Computed values

We ran r2SCAN meta-GGA on interstitial H in non-crystalline InGaZnO4 (EF − E_CBM = 0, Δμ = 0 with respect to ½H2) (remark: a learned potential made the glass; the activation energy is too high, to judge by measurements) and found that its standard deviation across samples of the minimum formation energy plus long-range diffusion barrier, charge +1 is 0.12 eV.